Calculated properties

Calculations on tetragonal NaPb2BrF4 [P4/mmm] with DFT (r2SCAN) yield a theoretical density of 6.56 g/cc, an energy relative to competing phases of -1 meV per atom and a cohesion energy of 3.84 eV per atom.

Calculations on tetragonal Ba4H4ICl3 [P4mm] with r2SCAN+rVV10 yield a theoretical density of 4.42 g/cc, an energy relative to competing phases of 19 meV per atom and a cohesion energy of 3.75 eV per atom.

With r2SCAN+rVV10, we obtain for Ta4AsTe4 [P4/mcc] a theoretical density of 8.10 g/cc, an energy relative to competing phases of 125 meV per atom, a cohesion energy of 5.50 eV per atom and a density of states at the Fermi level of 0.38 per eV per atom.

Calculations on chalcopyrite AgFeSe2 with r2SCAN+rVV10 yield a theoretical density of 5.66 g/cc and a cohesion energy of 3.66 eV per atom.

With DFT (PBEsol), we obtain for orthorhombic TiNi3P2 [Pmn21] a theoretical density of 6.87 g/cc and a density of states at the Fermi level of 0.76 per eV per atom.

With DFT (r2SCAN), we obtain for trigonal Rb3V5O14 [P31m] a theoretical density of 3.37 g/cc and a cohesion energy of 5.49 eV per atom.

With DFT (r2SCAN), we obtain for rhombohedral MgAg7 [R-3m] a theoretical density of 9.22 g/cc, an energy relative to competing phases of 51 meV per atom, a cohesion energy of 2.74 eV per atom and a density of states at the Fermi level of 0.27 per eV per atom.

With DFT (r2SCAN), we obtain for trigonal Rb2Ag3P2 [P-3m1] a theoretical density of 4.33 g/cc, an energy relative to competing phases of 64 meV per atom and a cohesion energy of 2.69 eV per atom.

Calculations on rhombohedral CsSnCl3 [R3c] with r2SCAN+rVV10 yield a theoretical density of 3.54 g/cc, an energy relative to competing phases of 12 meV per atom and a cohesion energy of 3.35 eV per atom. In experiments on CsSnCl3 (monoclinic, P21/c), the density is 3.46 g/cm³ (single crystal, X-ray density).

Calculations on orthorhombic LuNbCo2Ge4 [Immm] with DFT (r2SCAN) yield a theoretical density of 8.91 g/cc, an energy relative to competing phases of 64 meV per atom, a cohesion energy of 4.88 eV per atom and a density of states at the Fermi level of 0.42 per eV per atom.

Calculations on monoclinic BiSbI2 [C2/m] with r2SCAN+D4 yield a theoretical density of 6.01 g/cc and an energy relative to competing phases of 31 meV per atom.

Calculations on tetragonal CsLaF4 [P4/mmm] with DFT (r2SCAN) yield a theoretical density of 4.84 g/cc.

Calculations on hexagonal Y2Ni2I [P-6m2] with r2SCAN+rVV10 yield a theoretical density of 6.17 g/cc, an energy relative to competing phases of 1 meV per atom, a cohesion energy of 4.71 eV per atom and a density of states at the Fermi level of 0.86 per eV per atom.

With DFT (r2SCAN), we obtain for rhombohedral NaCa2N [R-3m] a theoretical density of 1.80 g/cc, an energy relative to competing phases of 13 meV per atom, a cohesion energy of 3.17 eV per atom and a density of states at the Fermi level of 0.31 per eV per atom.

With DFT (r2SCAN), we obtain for tetragonal Li4GaGe3 [P4/mmm] a theoretical density of 4.23 g/cc, an energy relative to competing phases of 70 meV per atom, a cohesion energy of 2.87 eV per atom and a density of states at the Fermi level of 0.27 per eV per atom.

With DFT (r2SCAN), we obtain for rhombohedral TlYS2 [R-3m] a theoretical density of 5.66 g/cc, an energy relative to competing phases of -34 meV per atom and a cohesion energy of 4.76 eV per atom.